Calculated properties

crystal  method  remark  E_segr vs the solute in its ground-state site in bulk Mo (<0 = bound) [eV]
O diffusion along the Σ13 (431)[-111] symmetric tilt grain boundary in bcc Mo  RPBE  the same calculation in r2SCAN missed its lab check  -2.16